Simulation summary

| Crystal | Space group | System | Theory | Result |
|---|---|---|---|---|
| TiSi2O6 | P-1 | - | r2SCAN+rVV10 | bulk modulus B 61 GPa |
| Cs3Au2N3 | #12 | - | DFT-r2SCAN | density ρ 5.78 g/cm3; formation energy with respect to competing phases 12 meV atom⁻¹; cohesion energy 3.17 eV/atom |
| Ge2As2Te5 | #164 | - | DFT-HSE06 | calculated bandgap 0.5 eV |
| CsTiBr3 | #63 | - | r2SCAN+rVV10 | formation energy -1.7 eV/atom |
| NaSr2InSn2 | #26 | non-spin-polarized | DFT-PBE | V/N 32 Å3/atom |
| Sc4In2TeO12 | #1 | - | DFT-r2SCAN | formation energy -2.8 eV/atom |
| ScOs2O6 | #136 | - | DFT-r2SCAN | max. atomic moment 0.86 μB; saturation magnetisation μ_0M_s 0.00 T; magnitude of the spin polarisation P at the Fermi energy 0.0 %; FM stabilisation energy against the most favourable competing order -111 meV per magnetic atom |
| CsScF4 | #123 | - | DFT-r2SCAN | density ρ 3.78 g/cm3; formation energy with respect to competing phases 8 meV atom⁻¹; cohesion energy 5.26 eV/atom |
| Mg2CoPd5B2 | #127 | - | DFT-r2SCAN | max. atomic moment 2.06 μB; saturation magnetisation μ_0M_s 0.00 T; magnitude of the spin polarisation P at the Fermi energy 0.0 %; FM stabilisation energy against the most favourable competing order -325.4 meV per magnetic atom |
| RbAlTi2O6 | #63 | - | r2SCAN+rVV10 | density ρ 3.80 g/cm3; cohesion energy 6.35 eV/atom |
| U6FeSi3 | #71 | - | the learned potential PET-OMATPES, at its own relaxed structure and not DFT's | volume after relaxation with a machine learning potential 20.80 Å3/atom; ML-potential energy of formation for structures optimised with the same potential -0.042 eV/atom; ΔE_MLIP vs. competing phases (all phases MLIP-relaxed) 267 meV atom⁻¹ |
| RbKPd2F6 | #225 | - | r2SCAN linear response, mean field | mean-field T_N from linear-response exchange constants 1082 K |